Calculated properties

Compound  Case  Method  Remark  ⁷¹Ga QCC (C_Q) [MHz]  Quadrupolar asymmetry
low-density amorphous InGaZnO₄ (5.53 g/cm³)  Ga atom (bonded to 4 O; 3.00 Å from the defect) at interstitial H (charge +1; as a hydroxyl; nearest metals In at 2.6 Å, Zn at 2.7 Å, In at 2.8 Å, Ga at 3.0 Å and In at 3.1 Å)  r2SCAN meta-GGA  such values missed their lab check; a learned potential made the glass  -13.5  0.37